Simulation summary

crystal; system; functional; remark; ΔE_ads, reactive, from the gas phase (exothermic < 0) [eV]
MeSO3H adsorbed on amorphous Si2N2O with 1.7 NH2, 3.4 OH and 3.4 NH per nm²; coverage 0.85 per nm², reacted: split into CH3SO3 (unbound) and H (on N), 1 O-H bond opened; ωB97M-V//r2SCAN+rVV10; "not checked against measurements; one small patch, and a learned potential made the glass; the surface is metastable, as it has a lower form; other products may be lower"; -1.45
HF on amorphous Al2O3 with 7.2 OH/nm²; coverage 0.90 per nm², reacted: split into F (on Al) and H (on O), 1 F-H bond opened; r2SCAN+rVV10; "not checked against measurements; one small patch, and a learned potential made the glass; the surface is metastable, as it has a lower form; other products may be lower"; -1.10
HCl adsorbed on bare Ti(0001); coverage 0.84 per nm², reacted: split into Cl (on Ti) and H (on Ti), 1 Cl-H bond opened; r2SCAN+rVV10; "this method missed its lab check; the slab's magnetism is unchecked; the slab's magnetism is probably much exaggerated"; -4.15
HfCp(NMe2)3 adsorbed on bare Si0.5Ge0.5(100), with buckled dimers (p(2×2)); coverage 0.82 per nm², reacted: split into HfC9H17N2 (on Ge) and C2H6N (on Si), 1 Hf-N bond opened; RPBE-D3//r2SCAN+rVV10; "the same calculation in r2SCAN+rVV10 missed its lab check; one random arrangement of the alloy; other products may be lower"; -2.06
SiF4 adsorbed on the clean, buckled-dimer Si(100)-p(2×2) surface; coverage 0.85 per nm², reacted: split into SiF3 (on Si) and F (on Si), 1 Si-F bond opened; ωB97M-V//r2SCAN+rVV10; "the same calculation in r2SCAN+rVV10 missed its lab check; other products may be lower"; -1.89
MeOH adsorbed on bare β-Si3N4(0001); coverage 0.67 per nm², reacted: split into CH3O (on Si) and H (on N), 1 O-H bond opened; ωB97M-V//r2SCAN+rVV10; "not checked against measurements; the surface is metastable, as it has a lower form"; -4.01
Hf(NEt2)4 adsorbed on hydroxylated monoclinic ZrO2(-111), with 4.5 bridging OH per nm²; coverage 0.56 per nm², reacted: HfC16H41N4 (with H from the surface, on O); rev-vdW-DF2//r2SCAN+rVV10; "not checked against measurements; other products may be lower"; -1.80
InMe3 adsorbed on bare Cu(111); coverage 1.14 per nm², reacted: split into InCH3 (on Cu) and 2 × CH3 (on Cu), 2 In-C bonds opened; vdW-DF2; "the same calculation in r2SCAN+rVV10 missed its lab check; other products may be lower"; -0.50
SiHCl3 adsorbed on hydroxylated wurtzite ZnO(10-10), with 3.0 terminal OH, 3.0 bridging OH and 3.0 H2O per nm²; coverage 0.75 per nm², reacted: split into SiOH2Cl2 (with OH from the surface, unbound) and Cl (on Zn), 1 Si-Cl bond opened; r2SCAN+rVV10; "not checked against measurements; other products may be lower"; -1.69
O3 adsorbed on aminated monoclinic HfO2(001), with 3.8 bridging NH2 and 3.8 bridging OH per nm²; coverage 0.95 per nm², reacted: split into O2H (with H from the surface, on Hf) and NOH2 (with NH2 from the surface, unbound), 1 O-O bond opened; r2SCAN+rVV10; "not checked against measurements; the surface is metastable, as it has a lower form; other products may be lower"; -1.35
MeCHO adsorbed on amorphous SiO2 with 4.1 Si-CH3 per nm²; coverage 0.69 per nm², reacted: C3H7O (with CH3 from the surface, on Si); r2SCAN+rVV10; "not checked against measurements; one small patch, and a learned potential made the glass; other products may be lower"; -1.96
SiH2Cl2 adsorbed on fluorinated rutile TiO2(110), with 5.2 terminal F and 5.2 bridging F per nm²; coverage 0.87 per nm², reacted: split into SiHF2Cl (with F2 from the surface, unbound) and HCl (unbound), 1 Si-H and 1 Si-Cl bonds opened and 1 Cl-H bond formed; rev-vdW-DF2//r2SCAN+rVV10; "not checked against measurements; electrons probably enter the slab's conduction band, so it's sensitive to the cell and method; depends on the slab's thickness; the surface is metastable, as it has a lower form; other products may be lower"; -1.86
AsH3/θ-TaN(0001), bare Ta termination; coverage 1.12 per nm², reacted: split into AsH (on Ta) and 2 × H (on Ta), 2 As-H bonds opened; RPBE; "the same calculation in r2SCAN+rVV10 missed its lab check; the surface is metastable, as it has a lower form"; -4.72
ZnMe2 adsorbed on bare W(110); coverage 0.88 per nm², reacted: split into ZnCH3 (on W) and CH3 (on W), 1 Zn-C bond opened; vdW-DF2; "the same calculation in r2SCAN+rVV10 missed its lab check; other products may be lower"; -1.44
NO/NiSi(010) adsorption system, bare substrate, Pnma axes with b < a and b < c; coverage 0.89 per nm², reacted: split into N (on Ni and Si) and O (on Si), 1 N-O bond opened; RPBE; "not checked against measurements; the thin slab distorts; the surface is metastable, as it has a lower form; other products may be lower"; -4.66
ClF3 adsorbed on AlN(0001), with NH2 on three in four of the top Al atoms and NH3 on the rest; coverage 1.00 per nm², reacted: split into F2Cl (unbound) and F (on H), 1 Cl-F bond opened; RPBE-D3//r2SCAN+rVV10; "not checked against measurements; the slab has an unscreened polarization field; other products may be lower"; -3.42
H2O2 adsorbed at the bare (110) facet of InP; coverage 0.68 per nm², reacted: split into O (on P) and OH2 (on In), 1 O-O and 1 O-H bonds opened and 1 O-H bond formed; ωB97M-V//r2SCAN+rVV10; "the same calculation in r2SCAN+rVV10 missed its lab check; other products may be lower"; -4.01
InMe3 adsorbed on Ge(100)-(2×1), with one Cl on each dimer atom; coverage 0.78 per nm², reacted: split into InC2H6Cl (with Cl from the surface, unbound) and CH3 (on Ge), 1 In-C bond opened; HSE06-D3//r2SCAN+rVV10; "not checked against measurements; other products may be lower"; -1.91
Cl2 on Ir(111) bearing a (2×2) quarter layer of O at fcc sites; coverage 0.98 per nm², reacted: split into 2 × Cl (on Ir), 1 Cl-Cl bond opened; r2SCAN+rVV10; "not checked against measurements; other products may be lower"; -3.27
adsorbed CH3CO2H on the bare (110) facet of NiAl; coverage 1.08 per nm², reacted: split into C2H3O (on Al and Ni) and OH (on Al and Ni), 1 C-O bond opened; vdW-DF2; "the same calculation in r2SCAN+rVV10 missed its lab check; other products may be lower"; -0.91
SiF4 adsorbed at the bare (110) facet of RuAl; coverage 1.00 per nm², reacted: split into SiF3 (on Ru) and F (on Al and Ru), 1 Si-F bond opened; vdW-DF2; "the same calculation in r2SCAN+rVV10 missed its lab check; other products may be lower"; -0.60
tricarbonyl(2,3-dimethylbutadiene)ruthenium adsorbed on bare Mo(110); coverage 0.89 per nm², reacted: split into RuC8H10O2 (on Mo) and CO (on Mo), 1 Ru-C bond opened; rev-vdW-DF2; "the same calculation in r2SCAN+rVV10 missed its lab check; other products may be lower"; -5.06
Sn(NMe2)4 adsorbed on bare Co(0001); coverage 0.68 per nm², reacted: split into SnC6H18N3 (on Co) and C2H6N (on Co), 1 Sn-N bond opened; r2SCAN+rVV10; "this method missed its lab check; other products may be lower"; -4.00
Me3SiCl on pristine GaN(10-10); coverage 1.01 per nm², reacted: split into SiC2H6Cl (on Ga and N) and CH3 (on Ga), 1 Si-C bond opened; ωB97M-V//r2SCAN+rVV10; "not checked against measurements; other products may be lower"; -2.94